DFT results

* Sc3Ga2N5 (space group I-4m2): PBEsol lowest Γ-point phonon frequency excluding acoustic modes (imaginary reported as negative) 99.62 1/cm
* MnInF$_6$ (space group R$\bar{3}$m, no. 166): r2SCAN formation energy per atom -2.46 eV per atom
* Na$_2$Hg$_2$CaBi$_2$ (space group R$\bar{3}$m, no. 166), -2% biaxial strain in the (0001) plane: r2SCAN+SOC density of states within about 0.2 eV of the Fermi energy 0.335 states/eV per atom
* Cu$_2$C$_3$S$_3$ (space group P$\bar{1}$, no. 2), at 6 GPa: PBEsol+DMFT max. long-lived d moment (PM state) 0.025 μ_B, largest unscreened (instantaneous) d-shell local moment 0.441 μ_B, quasiparticle mass enhancement factor m*/m$_b$ 1.005